Simulation summary

Pd2InS3 in P-3m1, point defect P_S, 1 in 18
functional: r2SCAN meta-GGA
density of states within about 0.4 eV of the Fermi level: 0.365 states/eV per atom